{"formula": "Ru2MoSi", "sg": "P4/mmm", "xc": "r²SCAN", "interband contribution to ε_2 at 3 eV": 25, "interband contribution to ε_2 at 5 eV": 11}
{"formula": "La4AsN2", "sg": "Cmcm", "xc": "r²SCAN", "net spin moment [μB per atom]": 0.06}
{"formula": "UCo₂Si₂", "sg": "I4/mmm", "xc": "r²SCAN", "volume-specific absorption cross-section σ_abs/V of a small sphere in H₂O (400–700 nm) [μm²/μm³]": 17, "volume-specific absorption cross-section σ_abs/V of a small sphere in H₂O (700–1350 nm) [μm²/μm³]": 5.6}
{"formula": "Na3Pb2PaSe6", "sg": "C2/m", "xc": "r2SCAN+rVV10", "occupation n_4p per Se atom": 4.7, "occupied Se 4p band centre relative to the VBM [eV]": -1.83}